We ran r2SCAN on CuScS$_2$ [C2/m, no. 12] and found that its electron effective mass in a direction tilted 3 degrees from the c axis is 0.65 mₑ, its b-axis electron effective mass is 0.84 mₑ and its effective electron mass at 3° to the a* axis is 3.9 mₑ.
We ran r2SCAN on Na$_3$ScU$_2$N$_6$ [C2/m, no. 12] and found that its effective electron mass in the c direction is 4.8 mₑ, its electron effective mass perpendicular to the bc plane is 8.9 mₑ and its b-axis electron effective mass is 11 mₑ.
We ran r2SCAN on LiAcCd2O4 [Cmcm] and found that its effective electron mass in the c direction is 0.24 mₑ, its electron effective mass along [100] is 0.26 mₑ and its b-axis electron effective mass is 0.35 mₑ.
When Na2LiRhH4 [Cmcm] is calculated with r2SCAN, the electron effective mass along [100] is 0.15 mₑ, the b-axis electron effective mass is 0.86 mₑ and the effective electron mass in the c direction is 1.2 mₑ.